Simulation summary

Calculations on SrY4Se5 (R-3m, no. 166) (+0.75% shear strain between [0001] and [1-100]) with r²SCAN yield a density of states within about 0.2 eV of the Fermi level of 0.378 states/eV per atom, an energy relative to the unstrained cell of 0.263 meV/atom and a shear stress of 0.447 GPa. With GGA-PBEsol, we obtain for MoPt3Cu2 (P4/mmm, no. 123) (-1% biaxial strain in the (001) plane) (remark: doubtful) a density of states within about 0.2 eV of the Fermi level of 0.582 states/eV per atom. With r²SCAN, we obtain for In5N3As2 (R3m, no. 160) a density of states within about 0.2 eV of the Fermi level of 0.136 states/eV per atom. With GGA-PBEsol, we obtain for NbPdAg (I4mm) (remark: doubtful: the average over energy may be far from the value at the Fermi level itself, and can even change the other way) a density of states within about 0.2 eV of the Fermi level of 0.569 states/eV per atom.